Within DFT (r2SCAN), Rb5Cd2Tl11 (Amm2) is found to have an average partial charge on rubidium by Bader partitioning of 0.71 e, an average partial charge on cadmium by Bader partitioning of -0.04 e and an average partial charge on thallium by Bader partitioning of -0.32 e. Within DFT (r2SCAN), EuC2 (C2/c) is found to have an average partial charge on europium by Bader partitioning of 1.64 e and an average partial charge on carbon by Bader partitioning of -0.82 e. RbBaTaS4 (P21/m) was studied in r²SCAN+rVV10, where its average partial charge on rubidium by Bader partitioning equals 0.84 e, its average partial charge on barium by Bader partitioning equals 1.51 e, its average partial charge on tantalum by Bader partitioning equals 2.03 e and its average partial charge on sulfur by Bader partitioning equals -1.10 e. Within r²SCAN+rVV10, Bi4Se5S (C2/m) is found to have an average partial charge on bismuth by Bader partitioning of 1.15 e, an average partial charge on selenium by Bader partitioning of -0.72 e and an average partial charge on sulfur by Bader partitioning of -0.97 e. Sr2LaMn3O9 (C2/c) was studied in r²SCAN+U, where its average partial charge on strontium by Bader partitioning equals 1.62 e, its average partial charge on lanthanum by Bader partitioning equals 2.17 e, its average partial charge on manganese by Bader partitioning equals 1.95 e and its average partial charge on oxygen by Bader partitioning equals -1.25 e. Within r²SCAN+rVV10, C28H40N4O4 (P-1) is found to have an average partial charge on carbon by Bader partitioning of 0.18 e, an average partial charge on hydrogen by Bader partitioning of 0.08 e, an average partial charge on oxygen by Bader partitioning of -1.28 e and an average partial charge on nitrogen by Bader partitioning of -0.83 e. LaCo9Si4 (I4/mcm) was studied in DFT (r2SCAN), where its average partial charge on lanthanum by Bader partitioning equals 1.58 e, its average partial charge on cobalt by Bader partitioning equals -0.22 e and its average partial charge on silicon by Bader partitioning equals 0.10 e. TaAlB (Cmcm) was studied in DFT (r2SCAN), where its average partial charge on tantalum by Bader partitioning equals 0.68 e, its average partial charge on aluminum by Bader partitioning equals 0.54 e and its average partial charge on boron by Bader partitioning equals -1.22 e. Li2HfAl9 (P4/mmm) was studied in DFT (r2SCAN), where its average partial charge on lithium by Bader partitioning equals 0.85 e, its average partial charge on hafnium by Bader partitioning equals 0.71 e and its average partial charge on aluminum by Bader partitioning equals -0.27 e. KAg2Cl3 (Cmcm) was studied in r²SCAN+rVV10, where its average partial charge on potassium by Bader partitioning equals 0.85 e, its average partial charge on silver by Bader partitioning equals 0.58 e and its average partial charge on chlorine by Bader partitioning equals -0.67 e. Ca3Mg2Cu4 (C2/m) was studied in DFT (r2SCAN), where its average partial charge on calcium by Bader partitioning equals 1.32 e, its average partial charge on magnesium by Bader partitioning equals 1.16 e and its average partial charge on copper by Bader partitioning equals -1.57 e. Within r²SCAN+U, BaYCoMnO5 (P4mm) is found to have an average partial charge on barium by Bader partitioning of 1.56 e, an average partial charge on yttrium by Bader partitioning of 2.24 e, an average partial charge on cobalt by Bader partitioning of 1.34 e, an average partial charge on manganese by Bader partitioning of 1.66 e and an average partial charge on oxygen by Bader partitioning of -1.36 e. Within r²SCAN+rVV10, Rb2BaSrBr6 (P21/c) is found to have an average partial charge on rubidium by Bader partitioning of 0.86 e, an average partial charge on barium by Bader partitioning of 1.56 e, an average partial charge on strontium by Bader partitioning of 1.59 e and an average partial charge on bromine by Bader partitioning of -0.81 e. Within DFT (r2SCAN), Na2Se2O7 (P-1) is found to have an average partial charge on sodium by Bader partitioning of 0.91 e, an average partial charge on selenium by Bader partitioning of 2.92 e and an average partial charge on oxygen by Bader partitioning of -1.09 e. Cs5AuI4 (I4/m) was studied in r²SCAN+rVV10, where its average partial charge on cesium by Bader partitioning equals 0.81 e, its average partial charge on gold by Bader partitioning equals -0.80 e and its average partial charge on iodine by Bader partitioning equals -0.81 e. Within DFT (r2SCAN), A-type Eu2O3 (P-3m1) is found to have an average partial charge on europium by Bader partitioning of 2.02 e and an average partial charge on oxygen by Bader partitioning of -1.35 e. Y8Ge5Sb (I-4) was studied in DFT (r2SCAN), where its average partial charge on yttrium by Bader partitioning equals 1.59 e, its average partial charge on germanium by Bader partitioning equals -2.17 e and its average partial charge on antimony by Bader partitioning equals -1.90 e. Within r²SCAN+rVV10, Ra3As2S8 (P-3m1) is found to have an average partial charge on radium by Bader partitioning of 1.58 e, an average partial charge on arsenic by Bader partitioning of 1.22 e and an average partial charge on sulfur by Bader partitioning of -0.90 e. HfRh4Ga3 (P4/mmm) was studied in DFT (r2SCAN), where its average partial charge on hafnium by Bader partitioning equals 1.76 e, its average partial charge on rhodium by Bader partitioning equals -0.82 e and its average partial charge on gallium by Bader partitioning equals 0.51 e. BaNi5P2 (Immm) was studied in DFT (r2SCAN), where its average partial charge on barium by Bader partitioning equals 1.19 e, its average partial charge on nickel by Bader partitioning equals 0.01 e and its average partial charge on phosphorus by Bader partitioning equals -0.61 e. AgAsS2 (P21) was studied in DFT (r2SCAN), where its average partial charge on silver by Bader partitioning equals 0.44 e, its average partial charge on arsenic by Bader partitioning equals 0.87 e and its average partial charge on sulfur by Bader partitioning equals -0.66 e. Within DFT (r2SCAN), Pd5ZnIn2 (Pbam) is found to have an average partial charge on palladium by Bader partitioning of -0.40 e, an average partial charge on zinc by Bader partitioning of 0.45 e and an average partial charge on indium by Bader partitioning of 0.78 e. MnRh5Zn2 (I4/mmm) was studied in DFT (r2SCAN), where its average partial charge on manganese by Bader partitioning equals 0.92 e, its average partial charge on rhodium by Bader partitioning equals -0.35 e and its average partial charge on zinc by Bader partitioning equals 0.41 e. Co4NiGa5 (P4/mmm) was studied in DFT (r2SCAN), where its average partial charge on cobalt by Bader partitioning equals -0.32 e, its average partial charge on nickel by Bader partitioning equals -0.35 e and its average partial charge on gallium by Bader partitioning equals 0.33 e.